r2SCAN meta-GGA gives a neutral Cd antisite on the Te site (site 5 of 5) in Zn3Cd3SeTe5 (space group P3m1) (36-atom host supercell) a mean outward relaxation of the nearest neighbours around the defect of -0.065 Å and a maximum displacement of a host atom from its unrelaxed position of 0.858 Å. r2SCAN meta-GGA predicts that the (110) surface of Hf2RhAu3 (space group P4mm) (4.9 Å film) has a WF of 4.4 eV. PET-OMat-S (machine-learned potential) predicts that BeTlCl3 (space group C2/m) has a formation enthalpy of -1.5 eV per atom. PET-OMat-S (machine-learned potential) gives CaHgSn (space group P63mc) a mean atomic volume of 27 Å3/atom. DFT-LDA gives a Pb-for-Si substitution (4-fold site) in NiCaSi2 (space group C2/c) (site fraction 1/16) a density of states within about 0.4 eV of the Fermi energy of 0.428 states/eV per atom. HSE06 hybrid DFT predicts that Sr2GeO4 (strontium orthogermanate) (space group P2_1/m) has a calculated bandgap energy of 5.4 eV. DFT (PBEsol) gives CdSb2 (space group P-3m1) a lowest ω_opt(Γ) (< 0 if imaginary) of 95.13 cm-1. Measurements on CsH2N (tetragonal, P4/nmm) find a formation enthalpy of -119 kJ/mol. r2SCAN meta-GGA gives CsH2N (space group P2_1/m) a formation enthalpy of -0.4 eV per atom. r2SCAN meta-GGA gives the (100) surface of SrPd4Si4 (space group I4/m) (8.3 Å film) a density of states within about 0.2 eV of the Fermi energy of 0.255 states/eV per atom. MACE-MPA-0 (machine-learned potential) gives Pb3Zr2SnO9 (space group Cm) a formation enthalpy of -2.2 eV per atom. r2SCAN+rVV10 predicts that a Ni-for-Fe substitution in GaFe2Sr3O9 (space group P-3m1) (site fraction 1/6) has a ΔE_sub of 2.4 eV. r2SCAN+rVV10 gives a Hf-for-vanadium substitution in B2 RuV (site fraction 1/16) a density of states within about 0.4 eV of the Fermi energy of 1.454 states/eV per atom.